First-principles data

reaction Rh(acac)(cod)* → Rh(cyclo[CH2CH2CHCHCH2CHCHCH])(acac)* + H* on Rh(111) precovered with 10.2 Si per nm², 1.57 nm² cell, acac: acetylacetonate, cod: 1,5-cyclooctadiene by r2SCAN+rVV10//rev-vdW-DF2 (remark: the same calculation in rev-vdW-DF2 missed its lab check on clean surfaces' barriers; the barrier may be far too high, as the path may not begin at the reactant's lowest pose; the surface itself rearranges; only an estimate, as no saddle converged; the slab's lower magnetic state isn't used) -> E_TS − E(gas-phase reactant) -2.93 eV
dissociation of adsorbed CH₃CH₂OH into adsorbed CH₃CH₂O and H on Ru(0001) at an EtCp precoverage of 1.9 nm⁻², surface cell area 1.59 nm² by r2SCAN+rVV10//rev-vdW-DF2 (remark: the same calculation in rev-vdW-DF2 missed its lab check on clean surfaces' barriers; any barrier to entering the layer is left out) -> E_TS − E(gas-phase reactant) -0.14 eV